Computed values

With r2SCAN with HSE06 band edges, we obtain for a Zn vacancy in Mg₅O₆Zn (C2/m) (under the most favorable growth conditions for the defect) (remark: further charges may be stable) an E_form (EF at midgap) of 0.62 eV.

With r2SCAN+rVV10 with HSE06 band edges, we obtain for an As vacancy in As₂₂Ba₁₃Si₆Sn₈ (I4̄2m) (most favourable growth environment for this defect, position 8i, (x, y, z) = (0.17, 0.17, 0.97)) an E_form (EF at midgap) of 1.11 eV.

With r2SCAN+rVV10 with HSE06 band edges, we obtain for a Nb atom occupying a Mo lattice site in MoTe₂ (P6̄m2) (Wyckoff site 2h, x = 1/3, y = 2/3, z = 0.32, optimal growth conditions for forming this defect) an E_form (EF at midgap) of -0.03 eV.

With r2SCAN+rVV10 with HSE06 band edges, we obtain for a Mg vacancy in AgInMg₂Te₄ (I4̄2m) (under the most favorable growth conditions for the defect) (remark: further charges may be stable) an E_form (EF at midgap) of 1.21 eV.